Compound & Space group & System & Functional & Remark & Result \\
\hline
HfTiO$_{4}$ (hafnium titanate) & P-42$_{1}$m, No. 113 & neutral H in an interstitial position (H$_{i}$), 24-atom cell, from the pure elements & MACE-MPA-0 (machine-learned potential) & - & formation energy -0.50 eV \\
ZrS$_{2}$ (zirconium(IV) sulfide) & - & neutral vacancy on the Zr sublattice (VZr) in a sheet, 36-atom cell & PW91 & doubtful & electron affinity (EA) 5.12 eV \\
rock salt scandium monoarsenide & - & neutral Li in an interstitial position (Li$_{i}$), 32-atom cell & r²SCAN & - & maximum atomic displacement in the host lattice 0.199 Å \\
Hg2SSe & P3m1 & - & r²SCAN & - & a-axis lattice constant 4.279 Å; c-axis lattice parameter 14.01 Å; crystallographic density D$_{x}$ 7.656 g/cm^3; average nearest-neighbor distance ⟨d$_{NN}$⟩ 2.605 Å; shortest nearest-neighbor distance 2.565 Å \\